Mg2Zn2SnSiO8 in Imm2 was studied in MACE-MPA-0+D3(BJ) (machine-learned potential), where its shear modulus (Hill average) equals 63.40 GPa, its Young's modulus (Hill average) equals 168.4 GPa, its highest zone-centre vibration of the computed cell equals 746.8 cm⁻¹, its energy of mixing from Mg4SnSiO8 and Zn4SnSiO8 in the F-43m structure equals -6.231 meV/atom, its Poisson's ratio (Hill average) equals 0.328 and its longitudinal speed of sound in a polycrystal equals 7.038 km/s.

Within HSEsol, a neutral La vacancy in La2O2Se in P-3m1 (30-atom cell) (remark: doubtful: the moment doesn't fit the electron count, so bands are partly filled on this k-mesh) is found to have a calculated widest gap near the Fermi level of 2.440 eV, a calculated gap between filled and empty levels of 0.000 eV, a net spin moment of the cell of 2 μB and a largest spin moment on one atom of 0.373 μB.

Within HSE06@PBE, a (100)-oriented orthorhombic Si3GeSn2 surface in Imm2, No. 44 (H-capped slab of thickness 6.2 Å) is found to have an electron affinity of 3.28 eV.

A sheet of orthorhombic ordered W0.5Mo0.5O3 in Pmc21, No. 26 (2L) was studied in r²SCAN, where its calculated smallest direct gap equals 2.004 eV.

Within r²SCAN, a sheet of HfSn3S6Se2 is found to have a mean distance to the nearest neighbour of 2.560 Å, a height between the outermost atoms of 3.270 Å, a lattice constant a of 7.433 Å, a lattice constant b of 25.66 Å, a mean distance from Sn to its 6 nearest neighbours of 2.610 Å and a mean distance from Hf to its 6 nearest neighbours of 2.602 Å.

orthorhombic Ta3Hf5Si8 in Pmm2, No. 25 was studied in rVV10, where its density of states within about 0.4 eV of the Fermi level equals 0.491 states/eV per atom.

Within GGA-PBE, a (110)-oriented L10 AuAg surface in P4/mmm, No. 123 (thickness t = 8.2 Å) is found to have a work function of 4.57 eV.

Within r²SCAN, monoclinic Nb4AsN3 in C2, No. 5 is found to have an energy of formation of -0.82 eV/atom.

Within GGA-PBE, a (100)-oriented tetragonal NbWCr2N2 surface in P4/nmm, No. 129 (thickness t = 4.5 Å) (remark: doubtful) is found to have a calculated band gap of 0.00 eV.

a (10-10)-oriented 2H-ZnSe surface (thickness t = 6.9 Å) was studied in PET-OMAD-S (machine-learned potential), where its surface energy equals 0.34 J/m2. Experimentally, ZnSe (F-43m) has a surface energy of 0.6 J/m² ((110) face, fracture energy, fracture experiments).

The (100) surface of Ga3Al2AsSb4 in Imm2 (8.6 Å film) was studied in GGA-PBEsol, where its surface energy equals 0.60 J/m2.

Within MACE-MPA-0 (machine-learned potential), rhombohedral Cd2In2AlGaO8 in R3m, No. 160 is found to have an energy of formation of -1.84 eV/atom.